Compound & System & Method & Remark & Quadrupole coupling C_Q of ¹¹⁵In [MHz] & Field-gradient asymmetry η \\
\hline
low-density a-InGaZnO$_{4}$ (ρ = 4.75 g/cm³) & In atom (neighbours O at 2.02, 2.05, 2.09, 2.19 and 2.28 Å; nearest metal Ga at 2.93 Å; 3.17 Å from the defect) at interstitial H (charge +1; as a hydroxyl; nearest metals Zn at 2.4 Å, In at 2.5 Å, Zn at 2.8 Å, Zn at 2.9 Å and Ga at 3.2 Å) & LAK on r²SCAN geometries & such values missed their lab check, which had only other elements; a learned potential made the glass; includes a lasting rearrangement of the glass & -173 & 0.89 \\